DFT results

HSE06 + spin-orbit coupling gives conduction electrons in orthorhombic BiInO3 (space group Pcca, No. 54) a Seebeck coefficient at 900 K (doping 1e+18 per cm³) of -504 μV/K, a Seebeck coefficient at 900 K (doping 1e+19 per cm³) of -308 μV/K and a Seebeck coefficient at 900 K (doping 1e+20 per cm³) of -134 μV/K. HSE06 + spin-orbit coupling predicts that electrons in HgSnS (space group Cmcm) has a Seebeck coefficient at 900 K (doping 1e+18 per cm³) of -16 μV/K, a Seebeck coefficient at 900 K (doping 1e+19 per cm³) of -17 μV/K, a Seebeck coefficient at 900 K (doping 1e+20 per cm³) of -26 μV/K and a Seebeck coefficient at 900 K (doping 1e+21 per cm³) of -38 μV/K. r²SCAN + spin-orbit coupling predicts that holes in the valence band of α-HgI2 has a Seebeck coefficient at 900 K (doping 1e+18 per cm³) of 650 μV/K, a Seebeck coefficient at 900 K (doping 1e+19 per cm³) of 457 μV/K, a Seebeck coefficient at 900 K (doping 1e+20 per cm³) of 272 μV/K and a Seebeck coefficient at 900 K (doping 1e+21 per cm³) of 132 μV/K. HSE06 + spin-orbit coupling gives holes in the valence band of tetragonal Y2MoSiO8 (space group I-4, No. 82) (remark: The holes are so heavy that they may hop rather than move in bands, which the calculation assumes) a Seebeck coefficient at 900 K (doping 1e+18 per cm³) of 889 μV/K, a Seebeck coefficient at 900 K (doping 1e+19 per cm³) of 690 μV/K, a Seebeck coefficient at 900 K (doping 1e+20 per cm³) of 492 μV/K and a Seebeck coefficient at 900 K (doping 1e+21 per cm³) of 293 μV/K. r²SCAN + spin-orbit coupling predicts that holes in the valence band of CuPt-ordered InAs0.5P0.5 (remark: The undoped crystal's own electrons and holes change the coefficient by 10 μV/K or more up to 10¹⁸ per cm³ at 600 K and up to 10¹⁹ at 900 K, and the second set's often at heavier doping and lower temperature too. Those values, of which some even have their sign reversed, hang on the gap, and on giving electrons and holes the same relaxation time. r2SCAN usually makes a gap too narrow. HSE06 gives these bands a gap of 0.74 eV) has a Seebeck coefficient at 900 K (doping 1e+18 per cm³) of -7 μV/K, a Seebeck coefficient at 900 K (doping 1e+19 per cm³) of 414 μV/K, a Seebeck coefficient at 900 K (doping 1e+20 per cm³) of 257 μV/K and a Seebeck coefficient at 900 K (doping 1e+21 per cm³) of 110 μV/K. r²SCAN + spin-orbit coupling gives holes in the valence band of hexagonal CaZnSn (space group P63mc, No. 186) (remark: The undoped crystal's own electrons and holes change the coefficient by 10 μV/K or more up to 10²⁰ per cm³ at 300 K, up to 10²⁰ at 600 K and up to 10²⁰ at 900 K, and the second set's often at heavier doping and lower temperature too. Those values, of which some even have their sign reversed, hang on the overlap, and on giving electrons and holes the same relaxation time. r2SCAN can close a real gap) a Seebeck coefficient at 900 K (doping 1e+18 per cm³) of -37 μV/K, a Seebeck coefficient at 900 K (doping 1e+19 per cm³) of -37 μV/K, a Seebeck coefficient at 900 K (doping 1e+20 per cm³) of -29 μV/K and a Seebeck coefficient at 900 K (doping 1e+21 per cm³) of 40 μV/K. HSE06 + spin-orbit coupling predicts that conduction electrons in triclinic SrZr(PO4)2 (space group P-1, No. 2) (remark: The electrons are so heavy that they may hop rather than move in bands, which the calculation assumes) has a Seebeck coefficient at 900 K (doping 1e+18 per cm³) of -808 μV/K, a Seebeck coefficient at 900 K (doping 1e+19 per cm³) of -610 μV/K, a Seebeck coefficient at 900 K (doping 1e+20 per cm³) of -411 μV/K and a Seebeck coefficient at 900 K (doping 1e+21 per cm³) of -211 μV/K. HSE06 + spin-orbit coupling predicts that holes in the valence band of triclinic Mg(H2PO4)2·4H2O (space group P-1, No. 2) (remark: The holes are so heavy that they may hop rather than move in bands, which the calculation assumes) has a Seebeck coefficient at 900 K (doping 1e+18 per cm³) of 809 μV/K, a Seebeck coefficient at 900 K (doping 1e+19 per cm³) of 610 μV/K, a Seebeck coefficient at 900 K (doping 1e+20 per cm³) of 412 μV/K and a Seebeck coefficient at 900 K (doping 1e+21 per cm³) of 215 μV/K. r²SCAN + spin-orbit coupling gives holes in the valence band of trigonal Li3YBi2 (space group P-3m1, No. 164) (remark: The undoped crystal's own electrons and holes change the coefficient by 10 μV/K or more up to 10²⁰ per cm³ at 300 K, up to 10²⁰ at 600 K and up to 10²⁰ at 900 K, and the second set's often at heavier doping and lower temperature too. Those values, of which some even have their sign reversed, hang on the overlap, and on giving electrons and holes the same relaxation time. r2SCAN can close a real gap. HSE06 gives these bands no gap) a Seebeck coefficient at 900 K (doping 1e+18 per cm³) of -24 μV/K, a Seebeck coefficient at 900 K (doping 1e+19 per cm³) of -22 μV/K, a Seebeck coefficient at 900 K (doping 1e+20 per cm³) of -5 μV/K and a Seebeck coefficient at 900 K (doping 1e+21 per cm³) of 44 μV/K. HSE06 + spin-orbit coupling gives holes in the valence band of rhombohedral CsClO3 (space group R3m, No. 160) a Seebeck coefficient at 900 K (doping 1e+18 per cm³) of 798 μV/K, a Seebeck coefficient at 900 K (doping 1e+19 per cm³) of 599 μV/K, a Seebeck coefficient at 900 K (doping 1e+20 per cm³) of 401 μV/K and a Seebeck coefficient at 900 K (doping 1e+21 per cm³) of 206 μV/K. HSE06 + spin-orbit coupling predicts that holes in Bi2O3 (space group P-421c) has a Seebeck coefficient at 900 K (doping 1e+18 per cm³) of 847 μV/K, a Seebeck coefficient at 900 K (doping 1e+19 per cm³) of 649 μV/K, a Seebeck coefficient at 900 K (doping 1e+20 per cm³) of 451 μV/K and a Seebeck coefficient at 900 K (doping 1e+21 per cm³) of 254 μV/K. r²SCAN + spin-orbit coupling gives conduction electrons in cubic double perovskite Pb2MgWO6 a Seebeck coefficient at 900 K (doping 1e+18 per cm³) of -782 μV/K, a Seebeck coefficient at 900 K (doping 1e+19 per cm³) of -584 μV/K, a Seebeck coefficient at 900 K (doping 1e+20 per cm³) of -387 μV/K and a Seebeck coefficient at 900 K (doping 1e+21 per cm³) of -204 μV/K.